Computed values

AlH$_2$(N(CH$_3$)$_3$) on Pt(111) was studied in rev-vdW-DF2 (remark: a pose with a barely broken bond is lower; some starts fell apart, so it may be short-lived), where its intra-adsorbate Al–N bond length equals 1.92 Å, its intra-adsorbate C–N bond length equals 1.50 Å, its intra-adsorbate Al–C bond length equals 2.50 Å and its intra-adsorbate Al–H bond length equals 1.57 Å. Within rev-vdW-DF2, Al(Me-amd)(C$_2$H$_5$)$_2$ adsorption on the Al/Co-terminated (110) surface of CoAl (Me-amd: N,N'-dimethylacetamidinate) is found to have an intra-adsorbate Al–N bond length of 2.18 Å and a d$_{max}$(C-N) within the adsorbate of 1.48 Å. Within rev-vdW-DF2, Al(Me-amd)(C$_2$H$_5$)$_2$ adsorption on the Al/Rh-terminated (110) surface of RhAl (Me-amd: N,N'-dimethylacetamidinate) is found to have an intra-adsorbate Al–N bond length of 2.16 Å and a d$_{max}$(C-N) within the adsorbate of 1.49 Å. Within rev-vdW-DF2, Al(Me-amd)(CH$_3$)$_2$ adsorption on the Al/Ni-terminated (110) surface of NiAl (Me-amd: N,N'-dimethylacetamidinate) is found to have an intra-adsorbate Al–N bond length of 2.10 Å.